We ran RPBE on an O vacancy near the interface of SiO2 on the polar faces of 4H-SiC (0.9 Å into the amorphous SiO2 from interface 1, the Si face, (0001), of 4H-SiC against SiO2, total charge 0, reaction: Si-Si + H2O → Si-OH + H-Si) (remark: one path at one site in one model; the bonds that change differ from those named; an end point may not be fully relaxed; not checked against measurements) and found that its energy of reaction (final minus initial state) is 0.18 eV.
We ran r²SCAN-D4//ωB97X-D3(BJ) on the gas-phase dissociative electron attachment e⁻ + SiMe3(OAc) → SiMe2(OAc) + CH3⁻ (remark: not checked against measurements) and found that its thermodynamic threshold energy at 0 K is 3.75 eV.
When a surface Zr atom (bonded to 6 O; 1.1 Å below the surface's top heavy atom; one of 4 alike) of bare m-ZrO2(001) surface is calculated with PBEsol ΔSCF on r²SCAN+rVV10 geometries (remark: its lab check passed, but had no case like this; the surface is metastable, as it has a lower form; less sure for a transition metal in a compound), the ΔBE(Zr 3d5/2) vs. the substrate peak is -0.12 eV.
We ran DD-PBE0 on F_i in a-In-Ga-Zn-O (In:Ga:Zn = 4:2:3) (at a site where it rests at charge -1 as a fluoride ion, with F bonded to Zn at 2.14 Å, In at 2.26 Å, In at 2.30 Å, Fermi level at the conduction band minimum, against ½F2) (remark: a learned potential made the glass; not checked against measurements; one site in one model) and found that its formation energy in charge state -1 is -3.79 eV.
When the etch step (*Ge)(*Si)SiCl2 + Cl(g) → (*Si)SiCl3 + *Ge• (Cl• breaking the Si-Ge back bond, from the Si side; once the site has reacted with 1 Cl2) on Si0.5Ge0.5(100)-(2×1), with one Cl on each dimer atom (1.22 nm² cell) is calculated with RPBE//r²SCAN+rVV10 (remark: not checked against measurements; includes the strain of a crowded layer; one random arrangement of the alloy; without the halogen atom's spin-orbit coupling), the energy of adsorption before the reaction step (negative if bound) is -0.09 eV.
When the reaction [C5H14NSi]* + CoCp2 → C5H5* + [C5H14NSi]Co(C5H5)* (CoCp2 = bis(cyclopentadienyl)cobalt) at a full inhibitor layer of (dimethylamino)trimethylsilane (bound by SiMe3(NMe2) → SiC5H14N* + ½ H2; 2.0 per nm²), less one molecule per cell, on bare Co(0001) (1.47 nm² cell, gas at 10 Pa) is calculated with transition-state theory on rev-vdW-DF2//r²SCAN+rVV10 (remark: not checked against measurements; from a constrained structure, not a true saddle; with estimated vibrations), the common logarithm of the forward reaction rate coefficient (per second, from the adsorbed state) at 250 °C is -16.9.
When gaseous WF2Cl (name: chlorodifluorotungsten) is calculated with ωB97M-V//ωB97X-D3(BJ) (remark: not checked against measurements; a ground state's spin is unsure), the adiabatic ionization energy (AIE) is 8.41 eV.
When the gas-phase ion-pair formation e⁻ + SnCl2(NEt2) → SnCl2⁻ + NEt2⁺ (rearranged) + e⁻ is calculated with ωB97M-V//ωB97X-D3(BJ) (remark: not checked against measurements), the thermodynamic threshold energy at 0 K is 4.54 eV.
When an O vacancy (VO) in rutile GeO2 (charge 0) is calculated with DFT-r2SCAN (remark: the vacancy's electrons may be shared out unevenly), the average partial charge from Bader analysis of 2 germanium atoms 1.8 Å away from the defect center is 2.00 e, the Bader charge of one Ge atom 2.1 Å from the defect center is 2.44 e, the Bader charge of one O atom 2.5 Å from the defect center is -1.28 e, the average partial charge from Bader analysis of 4 oxygen atoms 2.6 Å away from the defect center is -1.28 e, the average partial charge from Bader analysis of 4 oxygen atoms 2.7 Å away from the defect center is -1.28 e and the average partial charge from Bader analysis of 2 oxygen atoms 2.9 Å away from the defect center is -1.28 e.
When the reaction Ru(tmm)(CO)3 → Ru(tmm)(CO)2* + CO (Ru(tmm)(CO)3 = tricarbonyl(trimethylenemethane)ruthenium) at a full inhibitor layer of ethanol (bound by EtOH + OH* → C2H5O* + H2O; 4.7 per nm²), less one molecule per cell, on amorphous Ta2O5 with 4.7 OH/nm² (1.27 nm² cell, gas at 10 Pa) is calculated with transition-state theory on HSE06-D3(BJ)//r²SCAN+rVV10 (remark: not checked against measurements; a higher saddle may lie on the way; from a constrained structure, not a true saddle; one patch of a glass that a learned potential made; the constraint may raise the top; the slab has a lower form; with estimated vibrations), the common logarithm of the forward reaction rate coefficient (per second, from the adsorbed state) at 250 °C is -22.0.
We ran r²SCAN+rVV10 on rev-vdW-DF2 geometries on an ordered monolayer of the carboxylic acid C7HF5O2 (R-COOH → RCOO* + ½ H2, R = pentafluorophenyl) on Cu(111) (clean surface) (remark: this kind of calculation missed its lab check) and found that its packing density with the lowest energy per molecule among 2.6, 3.04 and 3.64 is 3.64 molecules/nm².
When a Ga atom (bonded to 4 O; 3.31 Å from the defect) at an O vacancy holding one H (charge +1; as H on metal; the missing O was bonded to 2 Ga and 1 Zn; nearest metals Ga at 1.8 Å, Zn at 2.2 Å, Ga at 2.8 Å, Ga at 3.1 Å and Ga at 3.3 Å) in amorphous gallium-zinc oxide (2:1 Ga:Zn) is calculated with LAK on r²SCAN geometries (remark: such values missed their lab check; a learned potential made the glass), the ⁷¹Ga C_Q is -15.8 MHz.
When the CH3 adsorbate on Rh(111) precovered with acetylacetonate (acac) at an areal density of 1.9 nm⁻² (1.57 nm² cell, acac: acetylacetonate) is calculated with r²SCAN+rVV10//rev-vdW-DF2 (remark: the same calculation in rev-vdW-DF2 missed its lab check on clean surfaces; the slab's lower magnetic state isn't used), the adsorption energy ΔE_ads (exothermic negative) is -2.05 eV.
We ran rev-vdW-DF2 on CH3CH2CH2C_ads → CH3CH2CHC_ads + H_ads on aluminum-terminated RuAl(100) (remark: not checked against measurements) and found that its reaction energy at infinite separation of the adsorbed species is 0.09 eV.
When Ru5Mg2B4 (Pbam, #55) (r2SCAN structure, axes c < a < b) is calculated with DFT-PBEsol, the ρ₀λ product along a (constant mean free path approximation) is 30.7 ×10⁻¹⁶ Ω m², the product of bulk resistivity and electron mean free path for current along b, with constant mean free path is 19.1 ×10⁻¹⁶ Ω m², the ρλ along the c axis at constant λ is 11.3 ×10⁻¹⁶ Ω m² and the ρ·λ (constant-MFP model, with ρ taken as 3/Tr σ) is 17.3 ×10⁻¹⁶ Ω m².
We ran LAK on r²SCAN geometries on an O atom (bonded to 2 In and 2 Zn; 3.98 Å from the defect) at an O vacancy holding one H (charge +1; as H on metal; the missing O was bonded to 3 In; nearest metals In at 2.0 Å, In at 2.3 Å, In at 2.5 Å, Zn at 3.6 Å and In at 3.7 Å) in a-InGaZnO (In:Ga:Zn = 3:1:2) (remark: such values missed their lab check; a learned potential made the glass) and found that its ¹⁷O QCC (C_Q) is -2.57 MHz.
When an O atom (bonded to 2 In and 1 Ga; 2.96 Å from the defect) at an O vacancy holding one H (charge -1; as H on metal; the missing O was bonded to 2 In, 1 Ga and 1 Zn; nearest metals In at 1.6 Å, In at 2.0 Å, Zn at 2.2 Å, Ga at 3.3 Å and Ga at 3.4 Å) in amorphous InGaZnO4 is calculated with DFT-r2SCAN (remark: not checked against measurements; a learned potential made the glass; metals trap two of the electrons, and in HSE06 such forms are almost never as stable as charge +1; without the cell's charged background, about 0.2 eV higher per unit of positive charge; with the core hole its sign may differ), the initial-state O 1s binding energy relative to the average for oxygen in the defect-free film is -0.05 eV and the initial-state ΔBE(O 1s) vs. the same atom without the defect is 0.05 eV.
When AlCl2(PH3)⁻(g, loosely bound complex) → AlCl(PH3)(g) + Cl⁻(g) is calculated with ωB97M-V//ωB97X-D3(BJ) (remark: not checked against measurements), the dissociation energy at 0 K is 1.75 eV.
We ran ωB97M-V/SMD//B3LYP-D4 on the aqueous cleavage of the Si-O bond of Si(OH)2-O in the ring Si(OH)2O(Si(OH)2O) (a cluster model of strained SiO2) by F⁻ (3 further explicit waters, etchant at 1 mol/L, associative path) (remark: this method missed its lab check) and found that its Gibbs free energy of the reactant complex relative to the separated reactants at 25 °C is 1.2 kJ mol⁻¹, its Gibbs free energy of the first transition state (Si-F bond formation) relative to the separated reactants at 25 °C is 20.2 kJ mol⁻¹, its ΔG_IM relative to the sum of the isolated reactants (adduct intermediate, T = 25 °C) is -40.7 kJ mol⁻¹, its ΔG of TS2 vs. separated reactants (Si–O cleavage, 25 °C) is -33.8 kJ mol⁻¹ and its Gibbs energy ΔG of the post-reactive complex relative to the reactants at infinite separation (25 °C) is -70.8 kJ mol⁻¹.
When Al2O3 (R-3c) (corundum-type structure, in uniaxial strain normal to (11-20), lateral lattice held) is calculated with DFT-r2SCAN, the interatomic distance of the most elongated Al-O neighbor pair at 0% strain in tension is 1.855 angstrom, the interatomic distance of the most elongated Al-O neighbor pair at 1.2% strain in tension is 1.871 angstrom, the interatomic distance of the most elongated Al-O neighbor pair at 3% strain in tension is 1.896 angstrom, the interatomic distance of the most elongated Al-O neighbor pair at 6% strain in tension is 1.944 angstrom, the interatomic distance of the most elongated Al-O neighbor pair at 9% strain in tension is 2.001 angstrom and the interatomic distance of the most elongated Al-O neighbor pair at 12% strain in tension is 2.069 angstrom.
We ran DFT-HSE06 on N in an interstitial position (N(i)) in β-Ga2O3 (charge +2, spin 1/2, about C1 symmetry, nucleus: N with 2 O at 1.30 to 1.35 Å and 1 Ga at 1.98 Å, part of the defect and with the most spin) and found that its atomic p spin population ρ_p (PAW sphere) is 0.465 electrons.
We ran scalar-relativistic CCSD(T) on an isolated pair of neutral Li and V atoms (lowest electronic state found, head-on collision, by centre-of-mass energy) (remark: not checked against measurements) and found that its distance of closest approach at 3 eV is 1.465 angstrom, its distance of closest approach at 10 eV is 1.129 angstrom, its distance of closest approach at 30 eV is 0.879 angstrom, its distance of closest approach at 100 eV is 0.621 angstrom, its distance of closest approach at 300 eV is 0.4173 angstrom and its distance of closest approach at 1000 eV is 0.2555 angstrom.
When Si (Fd-3m) (in tension along [110], other stresses relaxed) is calculated with DFT-r2SCAN, the transverse strain ε_⊥ orthogonal to [001] and the load under an applied tensile strain of 1% is -0.1 %, the transverse strain ε_⊥ orthogonal to [001] and the load under an applied tensile strain of 2.5% is -0.1 %, the transverse strain ε_⊥ orthogonal to [001] and the load under an applied tensile strain of 5% is -0.3 %, the transverse strain ε_⊥ orthogonal to [001] and the load under an applied tensile strain of 7.5% is -0.4 %, the transverse strain ε_⊥ orthogonal to [001] and the load under an applied tensile strain of 10% is -0.4 % and the transverse strain ε_⊥ orthogonal to [001] and the load under an applied tensile strain of 12.5% is -0.5 %.
When substitutional Al on Si sites at the WSi2(110)/TiN(111) interface (tetragonal WSi2, Ti-terminated TiN) (most stable site, one solute atom per 0.71 nm², matched at 4:9 surface cells, rotated by 0.2°, TiN strained by 1.2% and 0.4%) is calculated with DFT-r2SCAN (remark: an idealized interface, with no sites tried inside the TiN), the V_Vor(Al solute) is 14.6 Å3.
We ran CCSD(T)//ωB97X-D3(BJ) on the gas-phase dissociative ionization e⁻ + BMe2(NEtMe) → BMe2 + NEtMe⁺ (rearranged) + 2 e⁻ (remark: not checked against measurements) and found that its thermodynamic threshold energy at 0 K is 10.54 eV.
We ran rev-vdW-DF2 with HSE06 band edges on substitutional C on the Cd site (CCd) in wurtzite CdS (with the pure elements as reservoirs) (remark: not checked against measurements) and found that its midgap formation energy is 5.09 eV and its energetically most favorable charge state, Fermi level halfway between VBM and CBM is 1 e.
We ran transition-state theory on rev-vdW-DF2//r²SCAN+rVV10 on bis(ethylbenzene)molybdenum adsorbed on a full inhibitor layer of acetic acid (bound by AcOH → C2H3O2* + ½ H2; 7.4 per nm²), less one molecule per cell, on bare (110) face of tungsten (1.48 nm² cell, gas at 10 Pa) (remark: not checked against measurements; with estimated vibrations) and found that its log10(θ) at adsorption-desorption equilibrium for the intact molecule, 250 °C, reactions ignored is -10.4.
When the third transition state in the aqueous cleavage of the Si-O bond of Si(OSi(OH)3)(OH)2-OSi(OH)3 (a cluster model of SiO2) by HF (3 further explicit waters, etchant at 1 mol/L, associative path; at this point: Si-O breaks) is calculated with ωB97M-V/SMD//B3LYP-D4, the Wiberg bond order (WBO) of the silicon–oxygen bond to the leaving group is 0.20, the IAO atomic charge at the Si centre is 1.97 e and the IAO charge on the leaving O is -0.88 e.
When the gas-phase reaction CH2CHCHCH2 → CH2CCCH2 + H2 is calculated with rev-vdW-DF2//PBE0-D3(BJ) (remark: not checked against measurements), the reaction enthalpy at 298 K is 182.4 kJ mol⁻¹.
When the gas-phase reaction AlH2(NMe2) → AlH2 + NMe2 is calculated with ωB97M-V//PBE0-D3(BJ) (remark: not checked against measurements), the reaction enthalpy for bond cleavage at 298 K is 405.1 kJ mol⁻¹, the Δ_rG (298 K, 1 bar) is 351 kJ mol⁻¹, the Δ_rG (500 K, 1 bar) is 316 kJ mol⁻¹ and the Δ_rG (700 K, 1 bar) is 281 kJ mol⁻¹.
We ran HSE06 on r²SCAN geometries on a Zn atom (bonded to 4 O at 1.96 to 2.03 Å) (the lower in coupling of 2 such) in amorphous gallium-zinc oxide (1:5 Ga:Zn) (defect-free, quenched sample 1) (remark: such values missed their lab check; a learned potential made the glass) and found that its C_Q(⁶⁷Zn) is -18.3 MHz.
We ran DFT-HSE06 on Ta in an interstitial position (Ta(i)) in rhombohedral AlF3 and found that its shortest Ta–F bond length, q = +5 is 1.87 angstrom, its shortest Ta–F bond length, q = +4 is 2.00 angstrom, its shortest Ta–F bond length, q = +3 is 2.07 angstrom, its shortest Ta–F bond length, q = +2 is 2.02 angstrom, its shortest Ta–F bond length, q = +1 is 2.11 angstrom and its shortest Ta–F bond length, q = 0 is 1.97 angstrom.